Ti₃Sn [Pm-3m], Cu-for-Sn substitution, 1/8 substitution; HISS; density of states N(E) averaged over approximately E_F ± 0.4 eV 0.819 states/eV per atom